* Si₀.₅Ge₀.₅(100)-(2×1), with one F on each dimer atom, etch step (*Si)2GeF2 + H(g) → (*Si)GeHF2 + *Si• (H• breaking the Ge-Si back bond, from the Ge side; once the site has reacted with 1 F2), at a site where one Ge atom starts bonded to F at 1.72, F at 1.77, Si at 2.39, Si at 2.40 Å, 1.22 nm² cell: r2SCAN+rVV10 (remark: one random arrangement of the alloy) zero-point energy correction to the reaction energy, from separated reactants to product 0.20 eV
* Si(100)-(2×1), with one H on each dimer atom, etch step (*O)(*Si)(*SiH)SiH + H2O2(g) → (*Si)(*SiH)SiH(OH) + *OOH (H2O2 breaking the Si-O back bond; O inserted in one of its back bonds), 1.18 nm² cell: r2SCAN+rVV10 ZPE correction to the reaction energy (separated reactants → product) 0.03 eV